crystal	system	functional	remark	result
indium zinc oxide (amorphous, 1 In per 5 Zn)	O atom (bonded to 1 In and 3 Zn at 1.97 to 2.17 Å), pristine, quenched model 1	r2SCAN	such values missed their lab check; a learned potential made the glass	quadrupole coupling C_Q of ¹⁷O -1.76 MHz; field-gradient asymmetry η 0.70
isolated neutral Ne–Ta atom pair	lowest state identified, spin-unrestricted SCF	scalar-relativistic MP2	unlike r2SCAN's	net number of unpaired spins (1.3 Å apart) 1
the gas-phase ion-pair formation e⁻ + BMe3(NMe3) → BMe2(NMe3)⁺ + CH3⁻ + e⁻	-	r2SCAN-D4//ωB97X-D3(BJ)	not checked against measurements	thermochemical threshold energy at 0 K 8.13 eV
sinoite (Si2N2O)	nitrogen-site vacancy next to boron on the silicon site, charge 0, atom: N with 1 B at 1.46 Å and 2 Si at 1.74 Å, 1.5 Å from the defect	r2SCAN ΔSCF	such values missed their lab check	core-level N 1s binding-energy shift (relative to the perfect crystal) 0.26 eV; initial-state part of the N 1s shift (relative to the perfect crystal) 0.33 eV; final-state (screening) part of the N 1s shift (relative to the perfect crystal) -0.07 eV